DFT results

With r2SCAN, we obtain for BaC9O6Zr12 in C2/m a K0 of 139 GPa.

Calculations on Ba10Cu5La4N10O10Sr6 in Immm with PBEsol yield a K0 of 75 GPa.

Calculations on C7Sc4Ta3 in R-3m with PBEsol yield a K0 of 233 GPa.

With r2SCAN, we obtain for Ba2HO2Rh in Immm a K0 of 88 GPa.

Calculations on In4Sb3Te in P3m1 with r2SCAN+rVV10 yield a K0 of 41 GPa.

Calculations on Bi2In11Se16 in R-3m with r2SCAN+rVV10 yield a K0 of 26 GPa.

With r2SCAN, we obtain for La2OTe2 in C2/m a K0 of 40 GPa.

Calculations on Ba2CaO2Br2 in I4/mmm with r2SCAN yield a K0 of 47 GPa.

With r2SCAN+rVV10, we obtain for CoSbSe in P213 a K0 of 115 GPa.

With r2SCAN+rVV10, we obtain for Ba7Cd2Te8 in R-3m a K0 of 32 GPa.

Calculations on Co2LiNi2 in I4/mmm with r2SCAN yield a K0 of 117 GPa.

Calculations on Al4AuCu5Ga2O12 in P2/m with r2SCAN yield a K0 of 183 GPa.